First-principles data

Task: estimate the r²SCAN result for triclinic W2Mo13 intermetallic (P-1).
Answer: electronic DOS in a window of about ±0.4 eV centered on the Fermi energy 0.568 states/eV per atom

Q: What does PBEsol give for a neutral Pd-on-Zr antisite in ZrIr2Pd (P4/mmm) (32-atom cell)?
A: The electronic DOS in a window of about ±0.4 eV centered on the Fermi energy is 0.842 states/eV per atom.

Task: estimate the LDA result for trigonal ordered Hf2BiAs0.5P0.5 (P-3m1).
Answer: electronic DOS in a window of about ±0.4 eV centered on the Fermi energy 0.304 states/eV per atom

Q: What does HSE06 give for tetragonal La14InSn intermetallic (P4/mmm)?
A: The electronic DOS in a window of about ±0.4 eV centered on the Fermi energy is 1.048 states/eV per atom.

Task: estimate the LDA result for an Ir substitutional on Pt in trigonal Rh2Pt intermetallic (P-3m1) (on 1 of 9 sublattice sites).
Answer: electronic DOS in a window of about ±0.4 eV centered on the Fermi energy 1.526 states/eV per atom

Q: What does PBEsol give for a neutral vacancy on the La sublattice in cubic LaYZnAl intermetallic (F-43m) (periodic cell with 32 atoms)?
A: The electronic DOS in a window of about ±0.4 eV centered on the Fermi energy is 0.814 states/eV per atom.

Q: What does LDA give for monoclinic Cu2Ni3Pd2 intermetallic (Cm)?
A: The electronic DOS in a window of about ±0.4 eV centered on the Fermi energy is 1.401 states/eV per atom, the near-E_F spin polarization is -40.86 % and the largest local spin magnetic moment μ_spin is 0.550 μ_B.

Task: estimate the PBEsol result for a neutral Pt vacancy (site 2 of 4) in Mg2Pt9Sb (P4/mmm) (24-atom cell).
Answer: electronic DOS in a window of about ±0.4 eV centered on the Fermi energy 0.604 states/eV per atom

Q: What does PBEsol give for CaPd2Sn (P63/mmc)?
A: The electronic DOS in a window of about ±0.4 eV centered on the Fermi energy is 0.509 states/eV per atom.

Q: What does r²SCAN give for a Ru substitutional on Rh in triclinic Sr5RhAg2 intermetallic (P-1) (on 1 of 4 sublattice sites)?
A: The electronic DOS in a window of about ±0.4 eV centered on the Fermi energy is 0.628 states/eV per atom.

Task: estimate the r²SCAN result for a neutral vacancy on the Au sublattice in tetragonal AuAg2 intermetallic (I4/mmm) (periodic cell with 27 atoms).
Answer: electronic DOS in a window of about ±0.4 eV centered on the Fermi energy 0.253 states/eV per atom

Q: What does MGGAC give for a Ca substitutional on Na in cubic cesium sodium ytterbium chloride (Cs2NaYbCl6) (Fm-3m) (on 1 of 4 sublattice sites)?
A: The electronic DOS in a window of about ±0.4 eV centered on the Fermi energy is 0.459 states/eV per atom.

Task: estimate the HSE06 result for a Hg substitutional on Ga in monoclinic YPd8Ga4 intermetallic (C2/m) (on 1 of 8 sublattice sites).
Answer: electronic DOS in a window of about ±0.4 eV centered on the Fermi energy 0.319 states/eV per atom

Task: estimate the r²SCAN+SOC result for W substituting for Hf (6-fold site) in Hf3Co4Ge4 (C2/m) (1 in 9).
Answer: electronic DOS in a window of about ±0.4 eV centered on the Fermi energy 0.610 states/eV per atom

Task: estimate the r²SCAN+SOC result for a Cu substitutional on Pd in hexagonal Zr2PtPdAl2 intermetallic (P-6m2) (on 1 of 6 sublattice sites) (remark: doubtful: the cells may differ in a second way, such as a distortion that only some of them made, so their differences needn't come from the stated change).
Answer: electronic DOS in a window of about ±0.4 eV centered on the Fermi energy 0.661 states/eV per atom

Task: estimate the r²SCAN result for a Hg substitutional on Ga in rhombohedral Ba2PtPdGa6 intermetallic (R-3m) (on 1 of 18 sublattice sites).
Answer: electronic DOS in a window of about ±0.4 eV centered on the Fermi energy 0.292 states/eV per atom

Q: What does r²SCAN+rVV10 give for a Cl substitutional on S (4-fold site) in hexagonal trivanadium tetrasulfide (P6_3/m) (doped with 12.5% chlorine)?
A: The electronic DOS in a window of about ±0.4 eV centered on the Fermi energy is 0.386 states/eV per atom.

Q: What does PBEsol give for a neutral vacancy on the Pt sublattice in orthorhombic La2RhPtZn4 intermetallic (Amm2) (periodic cell with 32 atoms) (remark: doubtful: it relaxed to a cell whose proportions differ from the given one's by over 8%)?
A: The electronic DOS in a window of about ±0.4 eV centered on the Fermi energy is 0.516 states/eV per atom.

Task: estimate the HSE03 result for a Cd substitutional on Pd (next to 7 Au, 3 Cu and 2 Pd) in monoclinic Pd2Au2Cu intermetallic (C2/m) (doped with 25% cadmium).
Answer: electronic DOS in a window of about ±0.4 eV centered on the Fermi energy 0.278 states/eV per atom

Task: estimate the r²SCAN result for Bi substituting for V (site 2 of 3) in V3SnO8 (P2) (1 in 6).
Answer: electronic DOS in a window of about ±0.4 eV centered on the Fermi energy 0.175 states/eV per atom, near-E_F spin polarization 88.21 %, cell spin magnetic moment 4 μ_B and largest local spin magnetic moment μ_spin 1.438 μ_B

Q: What does r²SCAN+SOC give for a neutral vacancy on the Ba sublattice in tetragonal ordered BaIn3.5Al0.5 (P-4m2) (periodic cell with 30 atoms)?
A: The electronic DOS in a window of about ±0.4 eV centered on the Fermi energy is 0.293 states/eV per atom.

Q: What does HSE06 give for a Ga substitutional on Ge (next to 6 Ni and 3 Pd) in trigonal palladium nickel germanide (PdNiGe) (P31m) (on 1 of 9 sublattice sites)?
A: The electronic DOS in a window of about ±0.4 eV centered on the Fermi energy is 0.242 states/eV per atom.

Q: What does HSE06 give for a neutral Se vacancy (site 4 of 4) in WTiMo2Se8 (Imm2) (24-atom cell)?
A: The electronic DOS in a window of about ±0.4 eV centered on the Fermi energy is 0.131 states/eV per atom.

Q: What does PBEsol+SOC give for a Ga substitutional on Co in C15 TiCo2 (doped with 25% gallium) (remark: doubtful: the average over energy may be far from the value at the Fermi level itself, and can even change the other way)?
A: The electronic DOS in a window of about ±0.4 eV centered on the Fermi energy is 1.280 states/eV per atom.

Task: estimate the PBEsol result for a Sn substitutional on Ga (site 2 of 2) in tetragonal Ti4AuGa3 intermetallic (P4/mmm) (on 1 of 12 sublattice sites).
Answer: electronic DOS in a window of about ±0.4 eV centered on the Fermi energy 0.780 states/eV per atom

Task: estimate the optB86b-vdW result for TiVRu4Ni2 (Cmmm).
Answer: electronic DOS in a window of about ±0.4 eV centered on the Fermi energy 0.911 states/eV per atom

Task: estimate the HSE06 result for tetragonal tantalum telluride (Ta5Te4) (I4/m).
Answer: electronic DOS in a window of about ±0.4 eV centered on the Fermi energy 0.419 states/eV per atom

Q: What does HSE06 give for a Mn substitutional on Pd (4-fold site) in hexagonal Pd6Ge2S (P-62m) (doped with 5.56% manganese)?
A: The electronic DOS in a window of about ±0.4 eV centered on the Fermi energy is 0.326 states/eV per atom, the near-E_F spin polarization is 1.72 %, the cell spin magnetic moment is 3.897 μ_B and the largest local spin magnetic moment μ_spin is 4.168 μ_B.

Q: What does TPSS give for trigonal ZrTi2Pt9 intermetallic (P-3m1)?
A: The electronic DOS in a window of about ±0.4 eV centered on the Fermi energy is 0.614 states/eV per atom.

Q: What does r²SCAN give for MnFe2Pt2Ni (P2/m)?
A: The electronic DOS in a window of about ±0.4 eV centered on the Fermi energy is 0.663 states/eV per atom and the largest local spin magnetic moment μ_spin is 4.087 μ_B.

Task: estimate the r²SCAN result for a neutral vacancy on the Ta sublattice (15-fold site) in monoclinic tantalum iridium carbide (Ta4IrC2) (P2_1/m) (periodic cell with 28 atoms).
Answer: electronic DOS in a window of about ±0.4 eV centered on the Fermi energy 0.440 states/eV per atom

Task: estimate the PBEsol result for a Cd substitutional on In (6-fold site) in cubic SrIn5 intermetallic (F-43m) (on 1 of 20 sublattice sites) (remark: doubtful).
Answer: electronic DOS in a window of about ±0.4 eV centered on the Fermi energy 0.529 states/eV per atom